Computed values

r2SCAN meta-GGA run on δ-zirconium(II) hydride (Fm-3m) finished: total magnetic moment per atom = 0.00 μB per atom